Calculated properties

PBE predicts that A15 V3Ir in No. 223 has an electronic density of states near the Fermi level (within about 0.2 eV) of 0.661 states/eV per atom.
AM05 predicts that MnCoO2 in I41/amd has an electronic density of states near the Fermi level (within about 0.2 eV) of 1.132 states/eV per atom, a spin polarization P close to the Fermi level of -44.22 % and a highest spin moment of any atom of 3.982 μ_B.